First-principles data

When a neutral N vacancy (site 1 of 5) in Ga8N7P [Cm] (32-atom cell, from the pure elements) is calculated with DFT (r2SCAN), the defect formation enthalpy ΔHf is 3.10 eV.

When Ti substituting for Ta (site 3 of 3) in Ta3NbMo4 [P4/mmm] (1 in 12) is calculated with DFT (r2SCAN), the energy of substitution is 0.35 eV.

We ran DFT (r2SCAN) on the SrCu3Si2 (10-10) surface [P6_3/mmc] (7.0 Å slab) and found that its surface energy σ is 1.35 J/m2.

When MoPt3 [Pmmm] is calculated with PBEsol+DMFT, the maximum PM-phase persistent d-shell moment is 0.165 μB, the largest instantaneous d-shell moment m_inst is 1.784 μB and the mass enhancement m*/m is 1.073.

We ran HSE12 on Ca2AuBi [Fm-3m] (remark: doubtful: the gap is so narrow that the bands may be crossed or inverted) and found that its calculated Eg^dir is 0.040 eV.

When a neutral P vacancy (site 2 of 3) in In7NP6 [Imm2] (28-atom cell, from the pure elements) is calculated with hybrid DFT (HSE06) (remark: doubtful: it includes the strain energy of another functional's geometry), the defect formation enthalpy ΔHf is 2.66 eV.

We ran hybrid DFT (HSE06) on neutral rhodium on the zinc site (Rh_Zn) (next to 12 Zn) in RhZn7 [Fm-3m] (32-atom cell, Rh-rich growth conditions) (remark: doubtful: it includes the strain energy of another functional's geometry) and found that its defect formation enthalpy ΔHf is -1.84 eV.

We ran DFT (PBEsol) on a neutral iodine-site vacancy (V_I) (3-fold site) in RbNa2AcI6 [R3] (vs. pure elements, 30 atoms/cell) and found that its defect formation enthalpy ΔHf is 3.73 eV.

When neutral indium on the tin site (In_Sn) in Ni8InSn2 [Immm] (periodic cell with 33 atoms) is calculated with r2SCAN-L, the DOS within ~0.4 eV of EF is 0.953 states/eV per atom.

We ran SCAN on a neutral antimony-site vacancy (V_Sb) in Ga4PAs2Sb [P-4m2] (vs. pure elements, 32 atoms/cell) (remark: doubtful: it includes the strain energy of another functional's geometry) and found that its defect formation enthalpy ΔHf is 2.73 eV.

We ran vdW-DF-cx on a germanium dopant on an aluminum site (Ge_Al) in SrNi3Al2 [P6/mmm] (1 of 12 replaced) and found that its DOS within ~0.4 eV of EF is 0.476 states/eV per atom.

When the LaCoN3 (010) surface [C2/m] (4.0 Å slab) is calculated with DFT (r2SCAN), the surface energy σ is 0.73 J/m2.